First-principles data

* tetragonal InAl2P2Sb in No. 119, at 4 GPa: BEEF-vdW mean atomic volume 24.3 Å³ per atom
* tetragonal lithium aluminum selenide LiAlSe2 in No. 122: WC mean atomic volume 23.1 Å³ per atom
* Mo2C in P-31m: PET-OMat-S (machine-learned potential) mean atomic volume 12.5 Å³ per atom
* monoclinic Al5NP3Sb in No. 8: hybrid DFT (HSE06) mean atomic volume 19.3 Å³ per atom
* Hf3ZrNi2Ga6 in R3m: DFT (r2SCAN) mean atomic volume 15.8 Å³ per atom
* tetragonal intermetallic CoIrNi4Cu2 in No. 139: hybrid DFT (HSE06) mean atomic volume 11.8 Å³ per atom
* η-Mn3N2 in I4/mmm, -1.5% biaxial strain in the (001) plane: PET-OMat-S (machine-learned potential) mean atomic volume 9.5 Å³ per atom
* orthorhombic Nb2Mo2CN2 in No. 44: SevenNet-0 (machine-learned potential) mean atomic volume 11.9 Å³ per atom